Simulation summary

compound	symmetry	system	method	remark	E<sub>form</sub> [eV]
Ga<sub>3</sub>In<sub>2</sub>P<sub>4</sub>Sb	#1	neutral P vacancy (VP) (site 2 of 4), 30-atom cell, from the pure elements	LDA	doubtful: it includes the strain energy of another functional's geometry	2.98